Simulation summary

With r2SCAN shifted to the HSE06 gap, we obtain for Ba2Sc2(B2O5)(BO3)2 [C2/c, #15] a direct optical absorption onset E_onset at 1 μm⁻¹ of 6.36 eV, a calculated energy difference ΔE (absorption onset minus band gap) of 1.04 eV, a direct optical absorption onset E_onset at 10 μm⁻¹ of 6.75 eV, a 589 nm absorption coefficient due to k-conserving transitions of 0.00 per μm and a photovoltaic efficiency limit of a 0.5 μm film from direct optical transitions of 0.0 %. With r2SCAN+rVV10 shifted to the HSE06 gap, we obtain for LiTlZrBr6 [P-31c, #163] a direct optical absorption onset E_onset at 1 μm⁻¹ of 3.33 eV, a calculated energy difference ΔE (absorption onset minus band gap) of 0.36 eV, a direct optical absorption onset E_onset at 10 μm⁻¹ of 3.42 eV, a 589 nm absorption coefficient due to k-conserving transitions of 0.00 per μm and a photovoltaic efficiency limit of a 0.5 μm film from direct optical transitions of 2.1 %. With r2SCAN shifted to the HSE06 gap, we obtain for Na6P4O10·4H2O [P-1, #2] a direct optical absorption onset E_onset at 1 μm⁻¹ of 4.96 eV, a calculated energy difference ΔE (absorption onset minus band gap) of 0.00 eV, a direct optical absorption onset E_onset at 10 μm⁻¹ of 5.00 eV, a 589 nm absorption coefficient due to k-conserving transitions of 0.00 per μm and a photovoltaic efficiency limit of a 0.5 μm film from direct optical transitions of 0.0 %. Calculations on BiGaHfO5 [C2/c, #15] with r2SCAN shifted to the HSE06 gap yield a direct optical absorption onset E_onset at 1 μm⁻¹ of 3.72 eV, a calculated energy difference ΔE (absorption onset minus band gap) of 0.63 eV, a direct optical absorption onset E_onset at 10 μm⁻¹ of 4.12 eV, a 589 nm absorption coefficient due to k-conserving transitions of 0.00 per μm and a photovoltaic efficiency limit of a 0.5 μm film from direct optical transitions of 1.0 %. Calculations on Ba3Sr4O7 [Immm, #71] with r2SCAN shifted to the HSE06 gap yield a direct optical absorption onset E_onset at 1 μm⁻¹ of 4.17 eV, a calculated energy difference ΔE (absorption onset minus band gap) of 0.31 eV, a direct optical absorption onset E_onset at 10 μm⁻¹ of 5.01 eV, a 589 nm absorption coefficient due to k-conserving transitions of 0.00 per μm and a photovoltaic efficiency limit of a 0.5 μm film from direct optical transitions of 0.0 %. With r2SCAN shifted to the HSE06 gap, we obtain for CaAl2S4 (calcium thioaluminate) [Pnma, #62] a direct optical absorption onset E_onset at 1 μm⁻¹ of 4.25 eV, a calculated energy difference ΔE (absorption onset minus band gap) of 0.36 eV, a direct optical absorption onset E_onset at 10 μm⁻¹ of 4.92 eV, a 589 nm absorption coefficient due to k-conserving transitions of 0.00 per μm and a photovoltaic efficiency limit of a 0.5 μm film from direct optical transitions of 0.0 %. Calculations on FrRb2Br3 [P-3m1, #164] with r2SCAN+rVV10 shifted to the HSE06 gap yield a direct optical absorption onset E_onset at 1 μm⁻¹ of 5.31 eV, a calculated energy difference ΔE (absorption onset minus band gap) of 0.03 eV, a direct optical absorption onset E_onset at 10 μm⁻¹ of 6.30 eV, a 589 nm absorption coefficient due to k-conserving transitions of 0.00 per μm and a photovoltaic efficiency limit of a 0.5 μm film from direct optical transitions of 0.0 %. Calculations on PbC4NH5S2 [P-1, #2] with r2SCAN shifted to the HSE06 gap + SOC yield a direct optical absorption onset E_onset at 1 μm⁻¹ of 2.84 eV, a calculated energy difference ΔE (absorption onset minus band gap) of 0.15 eV, a direct optical absorption onset E_onset at 10 μm⁻¹ of 2.94 eV, a 589 nm absorption coefficient due to k-conserving transitions of 0.00 per μm and a photovoltaic efficiency limit of a 0.5 μm film from direct optical transitions of 6.1 %. With r2SCAN+U shifted to the HSE06 gap, we obtain for RbV(SO4)2 [P-3, #147] a direct optical absorption onset E_onset at 1 μm⁻¹ of 3.48 eV, a calculated energy difference ΔE (absorption onset minus band gap) of 0.21 eV, a direct optical absorption onset E_onset at 10 μm⁻¹ of 5.06 eV, a 589 nm absorption coefficient due to k-conserving transitions of 0.00 per μm and a photovoltaic efficiency limit of a 0.5 μm film from direct optical transitions of 0.9 %. With r2SCAN shifted to the HSE06 gap, we obtain for Sr3MoO6 [P21/c, #14] a direct optical absorption onset E_onset at 1 μm⁻¹ of 4.03 eV, a calculated energy difference ΔE (absorption onset minus band gap) of 0.34 eV, a direct optical absorption onset E_onset at 10 μm⁻¹ of 4.26 eV, a 589 nm absorption coefficient due to k-conserving transitions of 0.00 per μm and a photovoltaic efficiency limit of a 0.5 μm film from direct optical transitions of 0.0 %. Calculations on C12H14Cl2N2Pd [P-1, #2] with r2SCAN+rVV10 shifted to the HSE06 gap yield a direct optical absorption onset E_onset at 1 μm⁻¹ of 4.41 eV, a calculated energy difference ΔE (absorption onset minus band gap) of 0.33 eV, a direct optical absorption onset E_onset at 10 μm⁻¹ of 4.83 eV, a 589 nm absorption coefficient due to k-conserving transitions of 0.00 per μm and a photovoltaic efficiency limit of a 0.5 μm film from direct optical transitions of 0.0 %. Calculations on Cs3Ce2AcS6 [C2/m, #12] with r2SCAN+rVV10 shifted to the HSE06 gap yield a direct optical absorption onset E_onset at 1 μm⁻¹ of 3.21 eV, a calculated energy difference ΔE (absorption onset minus band gap) of 0.19 eV, a direct optical absorption onset E_onset at 10 μm⁻¹ of 5.27 eV, a 589 nm absorption coefficient due to k-conserving transitions of 0.00 per μm and a photovoltaic efficiency limit of a 0.5 μm film from direct optical transitions of 2.5 %.